- SnCdO2, 2D sheet: PBE+SOC (remark: doubtful) E_vac − E_CBM 1.59 eV
- In5GaSe6, 2D sheet, -0.75% biaxial strain in its plane: r2SCAN meta-GGA (remark: doubtful) E_vac − E_CBM 4.20 eV
- W2MoS4Se2, 2D sheet, +1% biaxial strain in its plane: HSE06@PBE (remark: doubtful) E_vac − E_CBM 3.80 eV
- WSTe, sheet: RPBE (remark: doubtful) E_vac − E_CBM 3.93 eV
- SnBiSbTe4, 2D sheet, +1% biaxial strain in its plane: DFT (PBE) E_vac − E_CBM 4.43 eV
- molybdic oxide, 2D sheet, -0.5% uniaxial strain in its plane, at right angles to a shortest lattice vector: HSE03 E_vac − E_CBM 6.61 eV
- bismuth trichloride, 2D sheet, -2.4% biaxial strain in its plane: DFT (PBE) E_vac − E_CBM 3.84 eV
- CaCdCl4, 2D sheet: vdW-DF E_vac − E_CBM 4.06 eV